Simulation summary

1. Mo (Im-3m), Cl migration by the interstitial mechanism, under 1 bar each of HCl and H2, as if the solution stayed dilute and no compound formed: r²SCAN+rVV10 + harmonic transition-state theory on rescaled r²SCAN geometries and vibrations (remark: not checked against measurements) log10 P (permeability in atoms/m/s, T = 100 °C) -80.4, log10 P (permeability in atoms/m/s, T = 400 °C) -37.0, log10 P (permeability in atoms/m/s, T = 800 °C) -16.8
2. (31-43) twin boundary in TaN of WC structure type: r²SCAN (remark: not checked against measurements; a lower structure may exist) γGB 3.528 J m-2, excess volume per unit area 0.68 Å